First-principles data

compound, case, theory, remark, result
free-standing (010) slab of monoclinic (P21/c) HfO2 with 6 cation layers, "double-sided H2O adsorption, 4 per side per 26 Å² cell", one-shot HSE06 on r2SCAN+rVV10 orbitals and geometries, the same calculation in r2SCAN+rVV10 missed its lab check, "surface energy (mean of both faces, relative to the crystal and free H2O at 0 K) -0.79 J/m2; energy change from the bare film (per H2O taken up, negative if favorable) -0.914 eV"
a free-standing (101) film of 5 cation layers cut from tetragonal (P42/nmc) Hf0.5Zr0.5O2, "indexed on a 3.6 × 3.6 × 5.2 Å cell, Hf and Zr in alternate planes, in-plane lattice relaxed, with areas as cut, bare", r2SCAN on r2SCAN+rVV10 geometries, not checked against measurements, surface energy (mean of both faces) 1.15 J/m2; energy relative to the bulk monoclinic (P21/c) phase 436.4 meV per cation; energy of the crystal that it was cut from relative to the bulk monoclinic (P21/c) phase 114.1 meV per cation; magnitude of the difference between its faces' vacuum levels 0.14 eV
"slab model of the tetragonal ZrO2 (101) surface (P42/nmc, free-standing, 5 cation layers)", "H2O adsorbed on both surfaces at 6 per 45 Å² each, indexed to lattice parameters 3.6, 3.6 and 5.2 Å", r2SCAN on r2SCAN+rVV10 geometries, the same calculation in r2SCAN+rVV10 missed its lab check, "surface energy (mean of both faces, relative to the crystal and free H2O at 0 K) -0.82 J/m2; energy change from the bare film (per H2O taken up, negative if favorable) -0.973 eV"